{"compound": "ScRhGa2", "space_group": "Cmcm, No. 63", "method": "r2SCAN", "zz component of the Ga electric-field-gradient tensor in its principal axis system [×10²¹ V/m²]": 4.84, "quadrupole asymmetry parameter for gallium": 0.03, "abs(C_Q) for Ga [MHz]": 20.0, "highest nuclear quadrupole resonance frequency of gallium [MHz]": 10.0}
{"compound": "Ba3LaAl2O8", "space_group": "P2/c", "method": "HSE06", "calculated band gap E_g [eV]": 2.48}
{"compound": "La8RhIr5", "space_group": "I-4, No. 82", "method": "r2SCAN", "single-crystal elastic constant C16 [GPa]": -1.4}
{"compound": "Ca2MgAg3", "space_group": "P63/mmc", "method": "r2SCAN", "daylight transmittance of a 10 nm film [%]": 50, "energy width ΔE of the hyperbolic window [eV]": 0.00, "average imaginary part of the interband relative permittivity (800–2500 nm)": 40}
{"compound": "Pd9AlSn2", "space_group": "P4/mmm, No. 123", "method": "r2SCAN", "maximum ρλ over the transport axes [×10⁻¹⁶ Ω m²]": 16.4}
{"compound": "Ti3MoGa2", "space_group": "P4/mmm, No. 123", "method": "r2SCAN", "formation energy per atom [eV per atom]": -0.43}
{"compound": "La5In3O", "space_group": "I4/mcm, No. 140", "method": "r2SCAN", "closest La–O contact distance [angstrom]": 2.39, "In–In nearest-neighbor distance [angstrom]": 3.02, "closest La–In contact distance [angstrom]": 3.38}
{"compound": "calcium triphosphide (CaP3)", "space_group": "C2/m, No. 12", "method": "r2SCAN", "electron effective mass m_n* (density of states) [m_e]": 0.72, "effective DOS N_c (T = 300 K) [cm⁻³]": 1.5e+19, "energy offset of the second conduction band from the first [eV]": 0.80, "m_h* [m_e]": 0.49, "effective hole mass for density of states calculations [m_e]": 0.90, "effective density of states at the valence band edge at 300 K [cm⁻³]": 2.1e+19}
{"compound": "Li4Mn3HfS8", "space_group": "R-3m, No. 166", "method": "r2SCAN", "maximum ρλ over the transport axes [×10⁻¹⁶ Ω m²]": 77.7, "spin polarization P of the electric current [%]": -3}
{"compound": "C5H8N6O", "space_group": "P-1, No. 2", "method": "r²SCAN+rVV10", "formation energy relative to the convex hull [meV/atom]": 79, "cohesive energy (E_coh) [eV per atom]": 4.71, "crystallographic density D_x [g cm⁻³]": 1.64}
{"compound": "K2ErBiSe4", "space_group": "P2/m, No. 10", "method": "r²SCAN+rVV10", "electron effective mass m* [m_e]": 0.38}
{"compound": "Sc5Ir4Zn", "space_group": "P4/mmm, No. 123", "method": "r2SCAN", "single-crystal elastic constant C11 [GPa]": 254, "single-crystal elastic constant C12 [GPa]": 104, "single-crystal elastic constant C13 [GPa]": 102, "single-crystal elastic constant C33 [GPa]": 216, "single-crystal elastic constant C44 [GPa]": 87.4, "single-crystal elastic constant C66 [GPa]": 82.6}
{"compound": "IrPt2Al3", "space_group": "P4/mmm", "method": "r2SCAN", "mean net atomic charge of Ir from Bader analysis [e]": -2.51, "mean net atomic charge of Pt from Bader analysis [e]": -2.03, "mean net atomic charge of Al from Bader analysis [e]": 2.19}
{"compound": "PuB4O8", "space_group": "C2/c", "method": "r2SCAN", "electron effective mass m* [m_e]": 30.00}
{"compound": "CsAgBr2", "space_group": "P4/nmm, No. 129", "method": "r²SCAN+rVV10", "electron effective mass m_n* (density of states) [m_e]": 0.29, "effective DOS N_c (T = 300 K) [cm⁻³]": 4e+18, "energy offset of the second conduction band from the first [eV]": 0.48, "m_h* [m_e]": 1.1, "effective hole mass for density of states calculations [m_e]": 4.2, "effective density of states at the valence band edge at 300 K [cm⁻³]": 2.2e+20}
{"compound": "CaMg2Au2", "space_group": "I4/mmm, No. 139", "method": "r2SCAN", "small-sphere absorption in water over the 400–700 nm range [μm²/μm³]": 28, "small-sphere absorption in water over the 700–1350 nm range [μm²/μm³]": 3.9}
{"compound": "La2AuZn4Ge3", "space_group": "P-4m2, No. 115", "method": "r2SCAN", "density of states at the Fermi level [per eV per atom]": 0.19}
{"compound": "Ba2CaWN4", "space_group": "Pmmn, No. 59", "method": "r2SCAN", "effective hole mass parallel to b [m_e]": 0.74, "hole eff. mass (c direction) [m_e]": 3.1, "hole effective mass along the a axis [m_e]": 4.9}
{"compound": "YZrRh", "space_group": "Pmmn, No. 59", "method": "r2SCAN", "mean net atomic charge of Y from Bader analysis [e]": 1.52, "mean net atomic charge of Zr from Bader analysis [e]": 0.69, "mean net atomic charge of Rh from Bader analysis [e]": -2.21}
{"compound": "Co4Zn5", "space_group": "I4/mmm, No. 139", "method": "r2SCAN", "single-crystal elastic constant C11 [GPa]": 250, "single-crystal elastic constant C12 [GPa]": 40.8, "single-crystal elastic constant C13 [GPa]": 119, "single-crystal elastic constant C33 [GPa]": 188, "single-crystal elastic constant C44 [GPa]": 97.4, "single-crystal elastic constant C66 [GPa]": 28.4}
{"compound": "RbMgPO4", "space_group": "Pna21", "method": "r2SCAN", "mean net atomic charge of Rb from Bader analysis [e]": 0.89, "mean net atomic charge of Mg from Bader analysis [e]": 1.76, "mean net atomic charge of P from Bader analysis [e]": 3.89, "mean net atomic charge of O from Bader analysis [e]": -1.64}
{"compound": "Pd5Ag2Zn", "space_group": "I4/mmm, No. 139", "method": "r2SCAN", "reflectance at a wavelength of 450 nm [%]": 56, "reflectance at a wavelength of 550 nm [%]": 63, "reflectance at a wavelength of 633 nm [%]": 64, "reflectance at a wavelength of 650 nm [%]": 65}
{"compound": "NbNi9Sb2", "space_group": "P4/mmm, No. 123", "method": "r2SCAN", "zz component of the Nb electric-field-gradient tensor in its principal axis system [×10²¹ V/m²]": 2.65, "quadrupole asymmetry parameter for niobium": 0.00, "abs(C_Q) for Nb [MHz]": 20.5, "highest nuclear quadrupole resonance frequency of niobium [MHz]": 3.42, "zz component of the Sb electric-field-gradient tensor in its principal axis system [×10²¹ V/m²]": 2.54, "quadrupole asymmetry parameter for antimony": 0.00}
{"compound": "Ca4Pd3", "space_group": "C2/m", "method": "r2SCAN", "maximum ρλ over the transport axes [×10⁻¹⁶ Ω m²]": 26.4}